DFT results

## GePt2 [P31m, no. 157], point defect Bi_{Ge} (site 1 of 2), 1 in 18
HSE06 results
density of states within about 0.4 eV of the Fermi level: 0.140 states/eV per atom

## Hf4Se5TaTe5 [P3m1, no. 156], point defect La_{Hf} (site 4 of 4), 1 in 12
rVV10 results
density of states within about 0.4 eV of the Fermi level: 0.345 states/eV per atom

## V2Ru [I4/mmm], Fe substituting for Ru, 1 in 9
r2SCAN+rVV10 results
density of states within about 0.4 eV of the Fermi level: 0.777 states/eV per atom

## Ir5Ru4 [I4/mmm, no. 139], point defect V_{Ru} (q = 0), 27-atom cell
HSE06 results
density of states within about 0.4 eV of the Fermi level: 0.757 states/eV per atom

## Co8Mn4Pb3Sb [Pm-3m, no. 221]
r2SCAN results
density of states within about 0.4 eV of the Fermi level: 0.555 states/eV per atom
spin polarisation near the Fermi level: -7.33 %
largest spin moment on one atom: 3.686 μB
energy of mixing from MnCo2Pb and MnCo2Sb in the Fm-3m structure: -7.538 meV/atom

## Ga3La4Ni [Pmm2, no. 25], point defect V_{La} (q = 0) (17-fold site), 32-atom cell
r2SCAN results
density of states within about 0.4 eV of the Fermi level: 0.895 states/eV per atom

## Hf2ZrIr9 [P4/mmm], Na substituting for Hf, 1 in 4
HSE06 results
density of states within about 0.4 eV of the Fermi level: 0.613 states/eV per atom

## CuSe2Te2 [P-1, no. 2], point defect V_{Te} (q = 0), 30-atom cell
PBEsol results
density of states within about 0.4 eV of the Fermi level: 0.419 states/eV per atom

## NbCo4Al [F-43m], Ta substituting for Nb, 1 in 4
r2SCAN results
density of states within about 0.4 eV of the Fermi level: 0.958 states/eV per atom
spin polarisation near the Fermi level: -48.94 %
net spin moment of the cell: 23.3 μB
largest spin moment on one atom: 1.662 μB

## AlMn2Ti [P4/mmm, no. 123], point defect Re_{Mn}, 1 in 16
r2SCAN results
remark: doubtful
density of states within about 0.4 eV of the Fermi level: 0.561 states/eV per atom
spin polarisation near the Fermi level: -30.32 %
net spin moment of the cell: 27.15 μB
largest spin moment on one atom: 2.755 μB

## CuPd12PtV2 [I4/mmm, no. 139]
r2SCAN results
density of states within about 0.4 eV of the Fermi level: 0.934 states/eV per atom

## NiCu2Sn4 [R-3m]
BEEF-vdW results
density of states within about 0.4 eV of the Fermi level: 0.406 states/eV per atom

## Pd3AuSn2Sb6 [R-3], neutral Pd interstitial, 24-atom cell
vdW-DF-cx results
density of states within about 0.4 eV of the Fermi level: 0.420 states/eV per atom

## W8Mo [I4/mmm], neutral N interstitial, 27-atom cell
HSEsol results
density of states within about 0.4 eV of the Fermi level: 0.411 states/eV per atom

## HfCoSi [P4/nmm], Ni substituting for Co, 1 in 8
PBEsol results
density of states within about 0.4 eV of the Fermi level: 0.667 states/eV per atom

## Ba3Hf2InO9 [P-3m1, no. 164], point defect Ca_{Ba} (site 1 of 2), 1 in 6
rev-vdW-DF2 results
density of states within about 0.4 eV of the Fermi level: 0.755 states/eV per atom